Computed values

Calculations on Zn5Cu4Rh (P4/mmm) with DFT (r2SCAN) yield an electrons per atom (filled shells, Rh 4d) of 8.8, a band centre from the Fermi level (filled shells, Rh 4d) of -2.38 eV, an electrons per atom (filled shells, Cu 3d) of 9.8, a band centre from the Fermi level (filled shells, Cu 3d) of -3.42 eV, an electrons per atom (filled shells, Zn 3d) of 10 and a band centre from the Fermi level (filled shells, Zn 3d) of -7.62 eV.
With DFT (r2SCAN), we obtain for RhMnYSi2 (I-4m2) an electrons per atom (filled shells, Si 3p) of 3.0 and a band centre from the Fermi level (filled shells, Si 3p) of -3.63 eV.
Calculations on La2CuIn8 (P4/mmm) with DFT (r2SCAN) yield an electrons per atom (filled shells, In 5s) of 1.2, a band centre from the Fermi level (filled shells, In 5s) of -5.32 eV, an electrons per atom (filled shells, In 5p) of 1.9 and a band centre from the Fermi level (filled shells, In 5p) of -2.84 eV.
Calculations on NiHoSb2 (P4/nmm) with DFT (r2SCAN) yield an electrons per atom (filled shells, Ho 5d) of 2.3, a band centre from the Fermi level (filled shells, Ho 5d) of -2.95 eV, an electrons per atom (filled shells, Ni 3d) of 9.0, a band centre from the Fermi level (filled shells, Ni 3d) of -1.85 eV, an electrons per atom (filled shells, Sb 5s) of 1.6 and a band centre from the Fermi level (filled shells, Sb 5s) of -9.79 eV.
With DFT (r2SCAN), we obtain for La2Pd8B (Amm2) an electrons per atom (filled shells, La 5d) of 1.9, a band centre from the Fermi level (filled shells, La 5d) of -2.88 eV, an electrons per atom (filled shells, La 4f) of 0.2, a band centre from the Fermi level (filled shells, La 4f) of -2.30 eV, an electrons per atom (filled shells, Pd 4d) of 9.3 and a band centre from the Fermi level (filled shells, Pd 4d) of -2.92 eV.
With DFT (r2SCAN), we obtain for NiHfSi (Pnma) an electrons per atom (filled shells, Hf 5d) of 3.2, a band centre from the Fermi level (filled shells, Hf 5d) of -2.85 eV, an electrons per atom (filled shells, Ni 3d) of 8.8, a band centre from the Fermi level (filled shells, Ni 3d) of -2.58 eV, an electrons per atom (filled shells, Si 3p) of 3.2 and a band centre from the Fermi level (filled shells, Si 3p) of -3.77 eV.
Calculations on SrMgAuGe2 (I-4m2) with DFT (r2SCAN) yield an electrons per atom (filled shells, Au 5d) of 9.7, a band centre from the Fermi level (filled shells, Au 5d) of -5.00 eV, an electrons per atom (filled shells, Ge 4s) of 1.6, a band centre from the Fermi level (filled shells, Ge 4s) of -8.74 eV, an electrons per atom (filled shells, Ge 4p) of 3.6 and a band centre from the Fermi level (filled shells, Ge 4p) of -2.82 eV.
With r2SCAN+rVV10, we obtain for Na3Er2SbTe6 (C2/m) an electrons per atom (filled shells, Te 5p) of 4.8 and a band centre from the valence band top (filled shells, Te 5p) of -1.83 eV.
Calculations on MgHfRhPt (F-43m) with DFT (r2SCAN) yield an electrons per atom (filled shells, Hf 5d) of 3.0, a band centre from the Fermi level (filled shells, Hf 5d) of -3.40 eV, an electrons per atom (filled shells, Rh 4d) of 8.5, a band centre from the Fermi level (filled shells, Rh 4d) of -2.79 eV, an electrons per atom (filled shells, Pt 5d) of 9.0 and a band centre from the Fermi level (filled shells, Pt 5d) of -4.26 eV.
Calculations on Ga9Pt2Ho3 (Immm) with DFT (r2SCAN) yield an electrons per atom (filled shells, Ga 4p) of 2.2 and a band centre from the Fermi level (filled shells, Ga 4p) of -3.77 eV.
Calculations on ThLiKSe3 (Cmcm) with r2SCAN+rVV10 yield an electrons per atom (filled shells, K 3p) of 6.0, a band centre from the valence band top (filled shells, K 3p) of -12.79 eV, an electrons per atom (filled shells, Th 6d) of 2.3, an electrons per atom (filled shells, Th 5f) of 0.6, a band centre from the valence band top (filled shells, Th 5f) of -0.67 eV and an electrons per atom (filled shells, Se 4p) of 4.8.
Calculations on Bi2Ba6SbN (P2_1/c) with r2SCAN+rVV10 yield an electrons per atom (filled shells, Sb 5s) of 1.8, a band centre from the valence band top (filled shells, Sb 5s) of -7.56 eV, an electrons per atom (filled shells, Sb 5p) of 4.8, a band centre from the valence band top (filled shells, Sb 5p) of -0.70 eV, an electrons per atom (filled shells, N 2p) of 4.8 and a band centre from the valence band top (filled shells, N 2p) of -0.98 eV.
Calculations on Ga4Sr3Ge4 (C2/m) with DFT (r2SCAN) yield an electrons per atom (filled shells, Ge 4p) of 3.1 and a band centre from the Fermi level (filled shells, Ge 4p) of -3.24 eV.
With DFT (r2SCAN), we obtain for Zn2MgLaSi2 (P-3m1) an electrons per atom (filled shells, La 5d) of 2.5, a band centre from the Fermi level (filled shells, La 5d) of -2.78 eV, an electrons per atom (filled shells, La 4f) of 0.2, a band centre from the Fermi level (filled shells, La 4f) of -1.71 eV, an electrons per atom (filled shells, Zn 3d) of 9.9 and a band centre from the Fermi level (filled shells, Zn 3d) of -8.14 eV.
With r2SCAN+rVV10, we obtain for Ag2CdP2S6 (C2/c) an electrons per atom (filled shells, Ag 4d) of 9.8, a band centre from the valence band top (filled shells, Ag 4d) of -2.93 eV, an electrons per atom (filled shells, Cd 4d) of 10, a band centre from the valence band top (filled shells, Cd 4d) of -7.80 eV, an electrons per atom (filled shells, P 3p) of 2.9 and an electrons per atom (filled shells, S 3p) of 4.7.
With r2SCAN+rVV10, we obtain for GeSb2Te4 (R3m) an electrons per atom (filled shells, Ge 4s) of 1.8, a band centre from the valence band top (filled shells, Ge 4s) of -7.66 eV, an electrons per atom (filled shells, Ge 4p) of 2.3, an electrons per atom (filled shells, Sb 5s) of 1.9, a band centre from the valence band top (filled shells, Sb 5s) of -9.37 eV and an electrons per atom (filled shells, Sb 5p) of 2.8.
With DFT (r2SCAN), we obtain for NbTiMg (P4/nmm) an electrons per atom (filled shells, Ti 3d) of 2.9, a band centre from the Fermi level (filled shells, Ti 3d) of -1.20 eV, an electrons per atom (filled shells, Nb 4d) of 4.4 and a band centre from the Fermi level (filled shells, Nb 4d) of -1.68 eV.
Calculations on Ni2Co3 (R-3m) with DFT (r2SCAN) yield an electrons per atom (filled shells, Co 3d) of 7.7, a band centre from the Fermi level (filled shells, Co 3d) of -2.97 eV, an electrons per atom (filled shells, Ni 3d) of 8.8 and a band centre from the Fermi level (filled shells, Ni 3d) of -2.41 eV.
Calculations on YBaF6 (P-1) with DFT (r2SCAN) yield an electrons per atom (filled shells, Ba 5p) of 5.9, a band centre from the valence band top (filled shells, Ba 5p) of -8.77 eV, an electrons per atom (filled shells, Y 4d) of 0.9, a band centre from the valence band top (filled shells, Y 4d) of -2.31 eV, an electrons per atom (filled shells, F 2p) of 5.6 and a band centre from the valence band top (filled shells, F 2p) of -1.76 eV.
With r2SCAN+U, we obtain for Pu2LaF11 (Ibam) an electrons per atom (filled shells, Pu 5f) of 4.5, a band centre from the valence band top (filled shells, Pu 5f) of -1.06 eV, an electrons per atom (filled shells, F 2p) of 5.5 and a band centre from the valence band top (filled shells, F 2p) of -2.56 eV.
With DFT (r2SCAN), we obtain for SnZnAu2Ba (I-4m2) an electrons per atom (filled shells, Sn 5s) of 1.7, a band centre from the Fermi level (filled shells, Sn 5s) of -7.38 eV, an electrons per atom (filled shells, Sn 5p) of 3.4 and a band centre from the Fermi level (filled shells, Sn 5p) of -2.90 eV.
With DFT (r2SCAN), we obtain for Li5NaCl6 (C2/m) an electrons per atom (filled shells, Cl 3p) of 5.8 and a band centre from the valence band top (filled shells, Cl 3p) of -1.17 eV.
Calculations on Os2ErSi2 (I4/mmm) with DFT (r2SCAN) yield an electrons per atom (filled shells, Er 5d) of 2.0, a band centre from the Fermi level (filled shells, Er 5d) of -2.98 eV, an electrons per atom (filled shells, Os 5d) of 7.3, a band centre from the Fermi level (filled shells, Os 5d) of -2.72 eV, an electrons per atom (filled shells, Si 3p) of 2.8 and a band centre from the Fermi level (filled shells, Si 3p) of -4.07 eV.
With DFT (r2SCAN), we obtain for Gd10Si8O3 (P6/mmm) an electrons per atom (filled shells, Gd 5d) of 2.0, a band centre from the Fermi level (filled shells, Gd 5d) of -2.86 eV, an electrons per atom (filled shells, Gd 4f) of 7.1, a band centre from the Fermi level (filled shells, Gd 4f) of -5.48 eV, an electrons per atom (filled shells, Si 3p) of 3.0 and a band centre from the Fermi level (filled shells, Si 3p) of -2.85 eV.